Calculated properties

r2SCAN+rVV10 predicts that monoclinic BiHgO2Cl [P21/m] has a heat of formation of -1.0 eV atom⁻¹. r2SCAN+rVV10 gives rhombohedral Ba2PtCu [R3m] a heat of formation of -0.5 eV atom⁻¹. r2SCAN+rVV10 predicts that Hg2CdS3 [Cc] has a heat of formation of -0.4 eV atom⁻¹. r2SCAN+rVV10 predicts that tetragonal BaCuSi [P4/nmm] has a heat of formation of -0.3 eV atom⁻¹. r2SCAN+U predicts that Ca5FeSi6O18 [P-1] has a heat of formation of -3.2 eV atom⁻¹. r2SCAN+U+rVV10 gives triclinic Ti3BrCl7 [P1] a heat of formation of -1.8 eV atom⁻¹. r2SCAN gives YPS4 [I41/acd] a heat of formation of -1.2 eV atom⁻¹. r2SCAN+rVV10 predicts that a random alloy of Pb0.486Ba0.514Se [Fm-3m] has a heat of formation of -1.5 eV atom⁻¹. r2SCAN predicts that a disordered solid solution of MgxZn1−xSiP2 (x = 0.125) [I-42d] has a heat of formation of -0.4 eV atom⁻¹. r2SCAN predicts that a random alloy of Al3.5Fe0.5C3 [R-3m] has a heat of formation of -0.1 eV atom⁻¹. r2SCAN gives a disordered solid solution of Nb0.75Ti2.25Se4 [P63/m] a heat of formation of -1.3 eV atom⁻¹. r2SCAN gives a disordered solid solution of YxSc1−xNi4As2 (x = 0.5) [P42/mnm] a heat of formation of -0.6 eV atom⁻¹.